Computed values

According to r²SCAN, a near-interface C dangling bond (three C–Si back bonds) in polar-face 4H-SiC/SiO2 after Br addition (1.0 Å into the 4H-SiC from interface 2, the C face, (000-1), of 4H-SiC against SiO2) (remark: one site in one model; shallow levels aren't counted; a lower structure may be missing) has a stable charge state across the 4H-SiC band gap of 0.00 e.